short-circuited Ru(0001)/Hf0.5Zr0.5O2(111)/Ru(0001) capacitor with a polar Pca2_1 film, 6 cation planes thick, ordered alloy, hcp Ru strained to fit the film, abrupt single-domain model, polarization counted from cubic fluorite, with Zn in place of all the outermost cations and 1 O removed for each outermost cation at its top interface, polarized toward the top interface, at the interface that the polarization points away from by r²SCAN+rVV10 (remark: not checked against measurements) => distance from the film's outermost cations to the electrode's first plane 2.90 Å, buckling of the electrode's first plane 0.16 Å, Bader charge of the nearer half of the electrode 1.52 e/nm², mean Bader charge of the film's outermost O -1.24 e, greatest height of the film's O beyond its outermost cations 1.00 Å
a shorted capacitor of polar (Pca21) Hf0.5Zr0.5O2 (001) between Si-ended CoSi2(001) electrodes, 8 cation planes thick, ordered alloy, fluorite-type CoSi2 strained to fit the film, abrupt single-domain model, polarization counted from cubic fluorite, with 1/2 O removed and 1/2 N added for each outermost cation at its top interface, polarized away from the top interface, at the interface that the polarization points toward by r²SCAN+rVV10 (remark: not checked against measurements; the electrode is strained by up to 5.1%) => distance from the film's outermost cations to the electrode's first plane 2.31 Å, buckling of the electrode's first plane 0.07 Å, Bader charge of the nearer half of the electrode 1.57 e/nm², mean Bader charge of the film's outermost O -1.49 e, greatest height of the film's O beyond its outermost cations 0.61 Å
a shorted capacitor of wurtzite GaN (0001) between IrO2-ended SrIrO3(001) electrodes, 8 cation planes thick, cubic perovskite SrIrO3 strained to fit the film, single domain, at the interface that the polarization points toward by r²SCAN+rVV10 (remark: not checked against measurements; an electrode reconstructed; an interface reacted) => distance from the film's outermost cations to the electrode's first plane 2.25 Å, buckling of the electrode's first plane 1.09 Å, Bader charge of the nearer half of the electrode -4.40 e/nm², mean Bader charge of the film's outermost N -1.59 e, greatest height of the film's N beyond its outermost cations -0.43 Å
short-circuited W(110)/HfO2(001)/W(110) capacitor with a polar Pca2_1 film, 8 cation planes thick, bcc W strained to fit the film, abrupt single-domain model, polarization counted from cubic fluorite, with 1 O added for each outermost cation at its top interface, polarized toward the top interface, at the interface that the polarization points away from by r²SCAN+rVV10 (remark: not checked against measurements) => distance from the film's outermost cations to the electrode's first plane 2.78 Å, buckling of the electrode's first plane 0.24 Å, Bader charge of the nearer half of the electrode 3.19 e/nm², mean Bader charge of the film's outermost O -1.25 e, greatest height of the film's O beyond its outermost cations 1.47 Å
tetragonal P4mm BaTiO3(001) ferroelectric capacitor with Pt(001) electrodes under short-circuit boundary conditions, 17 cation planes thick, ending in BaO, fcc Pt strained to fit the film, abrupt single-domain model, with Sr in place of all the outermost cations at its top interface, polarized toward the top interface, at the interface that the polarization points away from by r²SCAN+rVV10 (remark: not checked against measurements) => distance from the film's outermost cations to the electrode's first plane 2.65 Å, buckling of the electrode's first plane 0.46 Å, Bader charge of the nearer half of the electrode -0.10 e/nm², mean Bader charge of the film's outermost O -1.18 e, greatest height of the film's O beyond its outermost cations 0.31 Å
wurtzite Al0.67Sc0.33N(0001) film sandwiched between two Mo(110) electrodes under short-circuit boundary conditions, 8 cation planes thick, ordered alloy with zigzag chains of the rarer cation, bcc Mo strained to fit the film, abrupt single-domain model, with 1/3 H added for each outermost cation at its top interface, polarized away from the top interface, at the interface that the polarization points toward by r²SCAN+rVV10 (remark: not checked against measurements) => distance from the film's outermost cations to the electrode's first plane 2.59 Å, buckling of the electrode's first plane 0.42 Å, Bader charge of the nearer half of the electrode -3.23 e/nm², mean Bader charge of the film's outermost N -2.21 e, greatest height of the film's N beyond its outermost cations -0.31 Å
wurtzite Al0.86B0.14N(0001) film sandwiched between Nb-terminated NbN(111) electrodes under short-circuit conditions, 8 cation planes thick, ordered alloy with zigzag chains of the rarer cation, rock-salt NbN strained to fit the film, single domain, at the interface that the polarization points away from by r²SCAN+rVV10 (remark: not checked against measurements; an electrode reconstructed; an interface reacted) => distance from the film's outermost cations to the electrode's first plane 2.59 Å, buckling of the electrode's first plane 0.41 Å, Bader charge of the nearer half of the electrode 5.52 e/nm², mean Bader charge of the film's outermost N -2.24 e, greatest height of the film's N beyond its outermost cations 1.11 Å
(001)-oriented polar orthorhombic Hf0.5Zr0.5O2 (space group Pca2_1) between short-circuited titanium-terminated TiN(111) electrodes, 8 cation planes thick, ordered alloy, rock-salt TiN strained to fit the film, abrupt single-domain model, polarization counted from cubic fluorite, with Mo in place of the metal of the electrode's first plane at its top interface, polarized toward the top interface, at the interface that the polarization points away from by r²SCAN+rVV10 (remark: not checked against measurements) => distance from the film's outermost cations to the electrode's first plane 2.81 Å, buckling of the electrode's first plane 0.11 Å, Bader charge of the nearer half of the electrode 5.79 e/nm², mean Bader charge of the film's outermost O -1.40 e, greatest height of the film's O beyond its outermost cations 1.70 Å